Calculated properties

formula  case  method  remark  desorption energy [eV]
otherwise uncovered (110) surface of GaP  reaction CH3* → CH3(g) (desorption of a radical) at a surface Ga atom, a neighbouring P bears nothing, 1.25 nm² cell  RPBE//r2SCAN+rVV10  not checked against measurements  0.91
otherwise H-passivated C(110) diamond surface  reaction Cl* → Cl(g) (desorption of a radical) at a surface C atom, a neighbouring C bears H, 1.07 nm² cell  ωB97M-V//r2SCAN+rVV10  not checked against measurements  3.34